DFT results

Within MACE-MPA-0 (machine-learned potential), Co₄Pd₃Pt (space group I4/mmm) is found to have a K0 of 192 GPa. Within r2SCAN+rVV10, F₆RhZn (space group R3̄) is found to have a highest spin moment of any atom of 0.640 Bohr magnetons. BaCrO₆SrTa (space group F4̄3m) (under 2 GPa pressure) was studied in HSE12 (remark: not the ground state), where its net magnetic moment μ equals 0.3 μ_B/atom. Au₄MgY (space group F4̄3m) was studied in HSE12s, where its density of states N(E) averaged over approximately EF ± 0.2 eV equals 0.500 states/eV per atom. Within HSE06, Cs₂FI₃V (space group Immm) (+1% uniaxial deformation along [010]) is found to have a V/N of 38 Å³ per atom. Ba₃Y (space group P4/mmm) was studied in WC (remark: doubtful: it relaxed to a cell whose proportions differ from the given one's by over 8%), where its V/N equals 45 Å³ per atom. Co₂GaSc₃ (space group P4/mmm) (-3.6% strain along the [001] axis, no transverse cell relaxation) was studied in HSE06 (remark: doubtful), where its strain energy per atom equals 12.39 meV/atom. In3AlNP3 (space group Cm) (+3.6% shear strain between [001] and [010]) was studied in LDA, where its calculated E_gap equals 0.0 eV. Within PBEsol, AgAl₂Ru₂Ti (space group Cmmm) is found to have a V/N of 14 Å³ per atom. Ag₂CsO₈P₂Sc (space group P3̄m1) (keeping the CsK₂ScP₂O₈ lattice) was studied in HSE06, where its calculated lowest direct bandgap equals 3.877 eV. Within PBEsol, SbB3P2As2 (space group P3m1) (on the lattice of AlB3P2As2) is found to have a wavenumber of the lowest-lying optical phonon at the Brillouin zone centre (negative if imaginary) of -52.09 cm⁻¹. Within PBEsol, CdHgMgO₄Zn (space group Cm) is found to have a K0 of 111 GPa. Au₂Cs₃P₂Rb (space group Pm) was studied in PBEsol, where its wavenumber of the lowest-lying optical phonon at the Brillouin zone centre (negative if imaginary) equals 32.93 cm⁻¹. MgPb₄S₅ (space group R3̄m) (under 0.5 GPa pressure) was studied in PET-MAD-S 1.6 (machine-learned potential) (remark: without LO-TO splitting), where its highest optical phonon frequency at Γ equals 305 cm⁻¹. Within rVV10, GeSSe₃Sn (space group Pm) is found to have an enthalpy of mixing ΔH_mix from the Pmn21 end members Sn₂SSe₃ and Ge₂SSe₃ of 15.23 meV/atom. Ca₂O₇Sn₂Sr (space group I4/mmm) was studied in MACE-MPA-0 (machine-learned potential), where its V/N equals 14 Å³ per atom. Within HSE12, GaN₆Sc₂Y₃ (space group P4/mmm) (keeping the Y₃Sc₂InN₆ lattice) is found to have a calculated E_gap of 1.6 eV. Within r2SCAN, Mn2B (space group I4/mcm) (at 8 GPa) (remark: without LO-TO splitting) is found to have a highest optical phonon frequency at Γ of 662 cm⁻¹. Within LDA, magnesium boron nitride (Mg₃BN₃) (space group P4/mmm) (remark: doubtful: it includes the strain energy of another functional's geometry) is found to have a heat of formation of -1.1 eV/atom. Au₂Si₃Sr₂Zn₃ (space group C2) was studied in PBEsol, where its density of states N(E) averaged over approximately EF ± 0.4 eV equals 0.352 states/eV per atom and its highest zone-center phonon frequency of the computed cell equals 272.3 cm⁻¹. Within optB88-vdW, MgSn₅ (space group P6̄2m) (+1.5% uniaxial deformation along [0001]) is found to have a V/N of 29 Å³ per atom. NbTiZn₂ (space group P4/mmm) was studied in LDA, where its density of states N(E) averaged over approximately EF ± 0.2 eV equals 0.727 states/eV per atom and its ⟨vF⟩ equals 3.808 10⁵ m/s. Within PBEsol, ordered PbSe₀.₂Te₀.₈ (space group C2/m) (biaxially strained by +1% in the (010) plane) (remark: doubtful) is found to have an average high-frequency dielectric constant of 28.32 and a static refractive index n(0) averaged over directions of 5.322. Within HSE06, ordered Ga₀.₅Al₀.₅N (space group Cm) is found to have a calculated E_gap of 4.3 eV.